{"formula": "amorphous In-Ga-Zn oxide (In:Ga:Zn = 10:1:1)", "case": "O atom (bonded to 4 In and 1 Zn at 2.19 to 2.46 Å), defect-free, quenched sample 7", "xc": "HSE06 on r2SCAN geometries", "remark": "such values missed their lab check; a learned potential made the glass", "quadrupole coupling C_Q of ¹⁷O [MHz]": 0.83}
{"formula": "dissociation of adsorbed SiH2I2 into SiH2I* and I* on Si-terminated Mo3Si(110) bearing 3.7 N(CH3)2 per nm²", "case": "1.35 nm² of surface per periodic cell", "xc": "optB88-vdW//rev-vdW-DF2", "remark": "the same calculation in rev-vdW-DF2 missed its lab check on clean surfaces' barriers; the layer rearranges into a higher form than its reference, and a lower one may exist; the search may have missed a lower arrangement of the layer", "activation barrier from the adsorbed reactant [eV]": 0.11, "reverse activation barrier from the separately adsorbed products [eV]": 0.82, "energy of the transition state less that on the clean surface, both relative to the gas [eV]": 0.41}
{"formula": "gas-phase dissociative ionization e⁻ + SeCl(OtBu) → SeCl⁺ + OtBu + 2 e⁻", "xc": "B2GP-PLYP-D3(BJ)//ωB97X-D3(BJ)", "remark": "not checked against measurements", "thermochemical threshold energy at 0 K [eV]": 11.72}
{"formula": "rearranged form of fluorinated α-Al2O3(1-102), with terminal F and bridging F, after adsorbing 4.9 HF per nm²", "case": "simulation cell with a 1.22 nm² cross-section parallel to the surface", "xc": "r2SCAN+rVV10", "remark": "a rebuilt layer, which a real surface needn't reach; from a provisional projection", "mean ICOHP of the intact back bonds to Al before the modification (surface F bonded to 1 H of the added atoms) [eV]": -4.70, "mean ICOHP of the intact back bonds to Al after the modification (surface F bonded to 1 H of the added atoms) [eV]": -5.67}
{"formula": "chlorinated rutile TiO2(110), with 2.6 terminal Cl and 2.6 bridging Cl per nm²", "case": "recoil ejection of Cl from the surface, individual trajectory of chlorine recoiling perpendicularly outward from the very top of the slab, initial kinetic energy 4.646 eV, 1 Cl–Ti bond to the surface, 0 K, 1.15 nm² cell", "xc": "r2SCAN molecular dynamics", "gain in potential energy (at 10.49 fs) [eV]": 0.92, "gain in potential energy (at 23.58 fs) [eV]": 2.14, "gain in potential energy (at 40.05 fs) [eV]": 3.04, "gain in potential energy (at 58.05 fs) [eV]": 3.57, "gain in potential energy (at 82.05 fs) [eV]": 3.92}
{"formula": "H-terminated 4H-SiC(000-1) (one H per top C atom) after adsorption of 3.1 HCl per nm²", "case": "simulation cell with a 0.98 nm² cross-section parallel to the surface", "xc": "r2SCAN+rVV10", "remark": "a rebuilt layer, which a real surface needn't reach; on the hexagonally stacked one of this polytype's two terraces", "mean Bader charge (added H bonded to 1 C) [e]": -0.02, "mean H-C bond length (added H bonded to 1 C) [Å]": 1.082}
{"formula": "a free-standing (111) film of 5 cation layers cut from rhombohedral (R3) HfO2", "case": "indexed on a 5.1 × 5.1 × 5.1 Å cell, with 2 × (O replaced by NH) on each face per 44 Å² cell, faces named by its polarization as cut", "xc": "r2SCAN+rVV10", "remark": "not checked against measurements; the film left that phase as it relaxed, and what it became depends on the search", "effective coordination number in cation layer 1 (counted from the polarization's positive face)": 6.4, "effective coordination number in cation layer 2 (counted from the polarization's positive face)": 7.2, "effective coordination number in cation layer 3 (counted from the polarization's positive face)": 7.0, "effective coordination number in cation layer 4 (counted from the polarization's positive face)": 7.2, "effective coordination number in cation layer 5 (counted from the polarization's positive face)": 6.4}
{"formula": "interstitial C near the interface of Al2O3 on 4H-SiC(0001)", "case": "0.5 Å into the amorphous Al2O3 from interface 2, the C face, (000-1), of 4H-SiC against Al2O3, bonded to 1 C + 3 Si at charge +2, bonded to 2 Al + 1 C + 1 Si at charge -4, Fermi level at the VBM of 4H-SiC, against graphite", "xc": "HISS", "remark": "one site in one model; includes a wider rearrangement of the stack; involves a charge that breaks a bond of the interface's own; the defect moves or rebonds away from this site; not checked against measurements", "formation energy (charge -4) [eV]": 12.20}